{"compound": "GaAl5", "space_group": "P-6m2", "system": "(11-20) surface, 5.7 Å film", "method": "HISS+SOC", "remark": "doubtful: it includes the strain energy of another functional's geometry", "surface energy [J/m²]": 0.87}
{"compound": "ceria (CeO2)", "space_group": "Fm-3m", "system": "(111) surface, 9.3 Å film", "method": "r2SCAN-L", "remark": "doubtful: it includes the strain energy of another functional's geometry", "surface energy [J/m²]": 0.78, "experiment": "CeO2 (Fm-3m): mean surface energy 1.16 J/m² (surface enthalpy, anhydrous surface, averaged over facets, calorimetry on nanoparticles)"}
{"compound": "orthorhombic Co₃Si(100) slab", "space_group": "No. 59", "system": "film thickness 7.9 Å", "method": "DFT-PBEsol", "surface energy [J/m²]": 2.23}
{"compound": "rhombohedral Ni₃Pt(10-10) slab", "space_group": "No. 166", "system": "film thickness 6.8 Å", "method": "HISS", "remark": "doubtful: it includes the strain energy of another functional's geometry", "surface energy [J/m²]": 1.61}
{"compound": "rhombohedral TlLi₂AsI₆(11-20) slab", "space_group": "No. 148", "system": "film thickness 10.8 Å", "method": "MS0", "remark": "doubtful: it includes the strain energy of another functional's geometry", "surface energy [J/m²]": 0.12}
{"compound": "orthorhombic BiPbFr(010) slab", "space_group": "No. 44", "system": "film thickness 7.2 Å", "method": "DFT-r2SCAN", "surface energy [J/m²]": 0.17}
{"compound": "cubic BiAuPd₂(110) slab", "space_group": "No. 225", "system": "film thickness 4.6 Å", "method": "HISS", "remark": "doubtful: it includes the strain energy of another functional's geometry", "surface energy [J/m²]": 0.90}
{"compound": "Rh2Zn", "space_group": "I4/mmm", "system": "(001) surface, 21.9 Å film", "method": "r2SCAN+rVV10", "remark": "doubtful: it includes the strain energy of another functional's geometry", "surface energy [J/m²]": 3.13}
{"compound": "monoclinic PbCs₂Br₄(100) slab", "space_group": "No. 12", "system": "film thickness 12.5 Å", "method": "HISS+SOC", "remark": "doubtful: it includes the strain energy of another functional's geometry", "surface energy [J/m²]": 0.12}
{"compound": "tetragonal AuPd₃(100) slab", "space_group": "No. 139", "system": "film thickness 5.9 Å", "method": "MACE-MPA-0 (machine-learned potential)", "surface energy [J/m²]": 1.42}
{"compound": "AuAsTe", "space_group": "Cm", "system": "(010) surface, 8.0 Å film", "method": "DFT-PBEsol", "surface energy [J/m²]": 0.78}
{"compound": "ZnCN2", "space_group": "I-42d", "system": "(110) surface, 9.3 Å film", "method": "DFT-r2SCAN", "surface energy [J/m²]": 0.41}